compound; case; functional; remark; work function of the uncoated surface [eV]
bare Al(111) surface; ordered monolayer of the carboxylic acid C12H22O2 (R-COOH → RCOO* + ½ H2, R = undec-10-enyl), 4.15 molecules/nm², 2 per cell; r2SCAN+rVV10 on rev-vdW-DF2 geometries; not checked against measurements; 4.15